Compound & lab value & Method & Magnetization M [Bohr magnetons per atom] \\
\hline
shandite Sn$_{2}$Co$_{3}$S$_{2}$ & saturation moment per atom 0.124 μB (shandite, single crystal) & LDA & 0.11 \\